DFT results

## 4H-SiC in P63mc, uniaxially strained by +1% along [0001], zero transverse strain
PBEsol results
calculated min. direct gap: 3.208 eV
experiment: unstrained SiC (cubic, F-43m): smallest direct gap 6.0 eV (300 K)